Computed values

1. ScPt2Ga (P4/mmm): HSE12 elastic constant C13 99.97 GPa, elastic constant C33 354.8 GPa, elastic constant C44 57.17 GPa, Poisson's ratio (Hill average) 0.341, longitudinal speed of sound in a polycrystal 4.399 km/s, transverse speed of sound in a polycrystal 2.160 km/s